DFT results

When copper(I) perrhenate (I$\bar{4}$) is calculated with PBEsol, the formation energy is -1.27 eV atom⁻¹.